{"formula": "dissociative attachment process e + SbOBr2 → O + SbBr2⁻ in the gas phase", "xc": "B2GP-PLYP-D3(BJ)//ωB97X-D3(BJ)", "remark": "not checked against measurements; a ground state's spin is unsure", "thermodynamic energy threshold E_thr at 0 K [eV]": 0.84}
{"formula": "gas-phase dissociative electron attachment e⁻ + AuMe(NH3) → Au(NH3)⁻ (as loosely held pieces) + CH3", "xc": "r²SCAN-D4//ωB97X-D3(BJ)", "remark": "not checked against measurements", "thermodynamic energy threshold E_thr at 0 K [eV]": 1.37}